Calculated properties

Crystal, Space group, System, Method, Remark, Result
HfZrO₄, "Pc, monoclinic", "(Ga_Hf + Si_Hf) complex, polar orthorhombic phase, Hf and Zr in alternate (001) planes, charge 0, spin 1/2, about C1 symmetry, nucleus: Zr with 7 O at 2.04 to 2.33 Å, 3.45 Å from the atom with the most spin", PBEsol on HSE06 geometries, "a lower, rearranged state exists; the sign means little, as η is near 1", ⁹¹Zr quadrupole coupling constant CQ -31.1 MHz
monoclinic ZrO₂, -, "(Mg_Zr + V_O) complex, charge +1, spin 1/2, on the O site with 3 Zr at a mean 2.09 Å, about C1 symmetry, nucleus: Zr with 7 O at 2.04 to 2.28 Å, 4.64 Å from the atom with the most spin", hybrid DFT (HSE06), this charge is never the stable one, ⁹¹Zr quadrupole coupling constant CQ -24.4 MHz; asymmetry parameter of the electric-field-gradient (EFG) tensor 0.37; Voronoi spin population of the atom 0.002 electrons; local p-channel spin population (PAW-sphere projection) 0.001 electrons; d contribution to the site's PAW-sphere spin magnetisation 0.001 electrons